First-principles data

Lu6MgZrTa8O32 (space group C2), no spin; r²SCANh; heat of formation -3.5 eV/atom
SrCu4In2 (space group I4/mcm); DFT (r2SCAN); heat of formation -0.2 eV/atom
åkermanite-type Sr2CuSi2O7; DFT (r2SCAN); heat of formation -2.8 eV/atom
monoclinic CuPt2S4 (space group No. 10); hybrid DFT (HSE06); heat of formation -0.4 eV/atom